Computed values

With HSE06 ΔSCF on r2SCAN+rVV10 geometries, we obtain for a surface Hf atom (bonded to 6 O; 2.3 Å below the adsorbate-free surface's top heavy atom) beside intact adsorbed Hf(NEtMe)4 on (-111)-oriented monoclinic HfO2 with a hydroxylated surface holding 2.3 terminal OH, 2.3 bridged OH and 2.3 H2O per square nanometre (coverage 0.76 × 10¹⁴ cm⁻²) (remark: its lab check passed, but had no case like this; at best metastable, as a reacted form is lower; a bond of the surface opens; less sure for a transition metal in a compound) a ΔBE(Hf 4f7/2) vs. the substrate peak of 0.06 eV.